Calculated properties

| crystal | symmetry | system | method | heat of solution of W on Ta's site [eV] | heat of solution of W on Ta's site at saturation [eV] | change of volume by one atom of W on Ta's site [Å³] |
|---|---|---|---|---|---|---|
| Ta3NbSe2 | P4mm, tetragonal | isolated W impurity | r²SCAN+rVV10 | 0.48 | 0.72 | -0.9 |